amorphous InGaZnO4 with 6.9 OH per nm², band of the rock of CH3 bonded to C (the 2nd highest in wavenumber of 3 such; 2 modes per cell) at the reacting site before the step O-H* + O-SiH2(NHtBu)* → (O)2SiH2* + tBuNH2 (earlier: SiH2(NHtBu)2 binds at O-H and loses NHtBu as tBuNH2), 1.2 nm² cell by rev-vdW-DF2 (remark: not checked against measurements; one small patch, and a learned potential made the glass) -> IR intensity per cell with the field normal to the surface 1.4 km/mol
As_In defect near the interface between HfO$_2$ and In-terminated InAs(001), 3.5 Å into the InAs from interface 2, the lower cation-terminated (001) face of InAs against HfO2, at a site bonded to 4 As by HISS (remark: one site in one model; shallow levels aren't counted) -> defect charge q stable over the whole InAs bandgap 2 e
gas-phase reaction Ru(CO)4(thf) → Ru(CO)4 + THF, thf: tetrahydrofuran by a collision-limit estimate on r2SCAN-D4//PBE0-D3(BJ) (remark: not checked against measurements) -> log10 of an upper bound on the high-pressure rate constant in s⁻¹ at 200 °C 11.5, log10 of an upper bound on the high-pressure rate constant in s⁻¹ at 300 °C 12.7
aqueous cleavage of the Si-O bond of Si(OH)F2-OH by two HF, associative mechanism, 3 additional explicit waters, preformed etchant complex at 1 mol/L by ωB97M-V/C-PCM//B3LYP-D4 (remark: this method missed its lab check) -> Gibbs free energy of association of the separated reactants into the reactant complex at 25 °C 20.9 kJ mol⁻¹, first transition-state Gibbs energy referenced to infinitely separated reactants (silicon–fluorine bond formation and 2 hydrogen transfers, 25 °C) 51.8 kJ mol⁻¹, G(first intermediate, adduct) − G(separated reactants) at 25 °C 19.5 kJ mol⁻¹, ΔG(separated reactants → adduct Int2) at 25 °C 13.5 kJ mol⁻¹, Gibbs free energy of TS3 (Si-O bond cleavage) relative to the separated reactants at 25 °C 34.4 kJ mol⁻¹, relative Gibbs energy of the post-reaction complex (25 °C, separated reactants as zero) -5.7 kJ mol⁻¹
Si(100)-(2×1), with one F on each dimer atom, one impact of a neutral 25 eV Kr atom, incident along the normal, on a line that passes 1.31 Å from Si 2.5 Å below the top and 0.63 Å from Si 3.9 Å below the top, slab at 0 K, depths below the host's highest atom, negative above it by r2SCAN molecular dynamics (remark: one trajectory, not a mean) -> slab kinetic energy at 636.2 fs 4.77 eV
zircon-type ZrSiO$_4$, phosphorus-vacancy pair (P$_\text{Si}$–V$_\text{Si}$), charge -3, Cs symmetry, atom: the defect's P, with 4 O as neighbours by r2SCAN -> highest single-atom vibrational wavenumber with all other atoms frozen 808 1/cm, Einstein-oscillator wavenumber ν̃_E for one atom vibrating along its second-stiffest axis in an otherwise rigid lattice 730 1/cm, Einstein wavenumber along the softest principal axis (all other atoms fixed) 694 1/cm
the aqueous cleavage of the Sn-O bond of Sn(OH)2F-OSn(OH)3 (a cluster model of SnO2) by HF2⁻, 3 further explicit waters, etchant at 1 mol/L, a path on which the metal first binds the new group by r2SCAN-D4/SMD//B3LYP-D4 (remark: this method missed its lab check; includes the metal's uptake of water; the metal may hold too few waters; forms with a further bridge, which can be much lower, were left out) -> Gibbs free energy of association of the separated reactants into the reactant complex at 25 °C -114.6 kJ mol⁻¹, Gibbs free energy difference ΔG at 25 °C of transition state 1 (Sn-F formation accompanied by H transfer) with respect to the sum of the isolated reactants -99.6 kJ mol⁻¹, free-energy difference at 25 °C (first intermediate, with the bond intact and a non-water entering group attached to the metal, minus separated reactants) -150.3 kJ mol⁻¹, Gibbs free energy of TS2 (Sn–F bond formation with H transfer) relative to the separated reactants at 25 °C -103.8 kJ mol⁻¹, ΔG of the second intermediate vs. separated reactants (bond intact, new ligand other than H2O on the metal, 25 °C) -185.6 kJ mol⁻¹, Gibbs energy of the third transition state relative to the separated reactants (Sn-O forms and Sn-O breaks, 25 °C) -105.7 kJ/mol
Ge(100)-(2×1), with one SH and one H on each dimer, and every SH on the same side of the row, C atom (in C6H18HfN3; bonded to 3 H and N; one of 6 alike) of the adsorbed product of the step S-H* + Hf(NMe2)4 → S-Hf(NMe2)3* + HNMe2, coverage 0.78 per nm² by r2SCAN ΔSCF on r2SCAN+rVV10 geometries (remark: its lab check passed, but had no case like this; the product may have lower forms) -> C 1s core-level binding energy (CLBE, from the surface's pre-adsorption vacuum level, aligned to one measured peak) 290.85 eV
gallium zinc oxide (amorphous, 1 Ga per 1 Zn), Zn atom (bonded to 4 O; 3.15 Å from the defect) at interstitial H (charge -1; as a hydroxyl; nearest metals Ga at 2.5 Å, Zn at 2.6 Å, Zn at 2.8 Å, Zn at 2.8 Å and Ga at 3.1 Å) by r2SCAN (remark: such values missed their lab check; a learned potential made the glass; metals trap two of the electrons; includes a lasting rearrangement of the glass) -> ⁶⁷Zn NMR quadrupolar coupling parameter C_Q 29.2 MHz, quadrupolar asymmetry 0.66
dissociation of adsorbed HCl into Cl and H on the mixed Al/Co-terminated (110) surface of CoAl at a precoverage of 7.7 Cl per nm², periodic surface cell of 0.91 square nanometres by RPBE//rev-vdW-DF2 (remark: the saddle is mainly another motion than the bond's breaking; the reactant is unbound in this method, so this means little) -> E$_{TS}$ − E$_{IS}$, with the adsorbed reactant as initial state 0.59 eV
α-cristobalite SiO$_2$(101) slab bearing 4.9 single silanols (≡Si-OH) per square nanometer of surface, band of the O-H stretch of hydrogen-bonded OH bonded to Si (one mode per cell) at the reacting site before the step O-HfCl3* + iPrOH → O-HfCl2(OiPr)* + HCl (earlier: HfCl4 binds at O-H and loses Cl as HCl), slab model with a cell area of 1.6 nm² by PBEsol -> mean bond length ⟨r⟩ of the stretching bonds 0.985 Å
gallium zinc oxide (amorphous, 5 Ga per 1 Zn), Ga atom (bonded to 4 O; 3.11 Å from the defect) at interstitial H (charge -1; as a hydroxyl; nearest metals Ga at 2.3 Å, Ga at 2.4 Å, Ga at 2.4 Å, Zn at 2.7 Å and Ga at 3.1 Å) by HSE06 on r2SCAN geometries (remark: such values missed their lab check; a learned potential made the glass; metals trap two of the electrons; includes a lasting rearrangement of the glass) -> quadrupole interaction constant C_Q of the ⁷¹Ga nucleus -26.1 MHz